Simulation summary

When the (001) surface of NiAl2 [Immm] (8.0 Å film) is calculated with DFT-PBEsol, the density of states within about 0.2 eV of the Fermi level is 0.568 states/eV per atom.

When ThFe2CSi [Cmcm, #63] is calculated with DFT-PBEsol, the density of states within about 0.2 eV of the Fermi level is 0.610 states/eV per atom.